When tetrakis(tert-butoxo)hafnium adsorbed on a full inhibitor layer of trimethoxy(propyl)silane (bound by Si(nPr)(OMe)3 + H* → SiC5H13O2* + CH4O; 2.8 per nm²), less one molecule per cell, on amorphous SiO₂ surface bearing 4.1 OH groups per nm² (10 Pa gas pressure, 1.45 nm² cell) is calculated with transition-state theory on rev-vdW-DF2//r²SCAN+rVV10 (remark: not checked against measurements; crowded by its periodic images; one patch of a glass that a learned potential made; the slab has a lower form; with estimated vibrations), the base-10 logarithm of the equilibrium fractional coverage of the intact adsorbate at 250 °C, without reactions is -9.3.